## NbSe5W in P2_1/m, no. 11, under biaxial strain of +2.4% in the (100) plane, other dimensions fixed
r2SCAN+rVV10 results
electronic DOS in a window of about ±0.4 eV centered on the Fermi energy: 0.185 states/eV per atom
elastic strain energy: 11.86 meV per atom
mean in-plane normal stress in the tension-positive convention: 3.503 GPa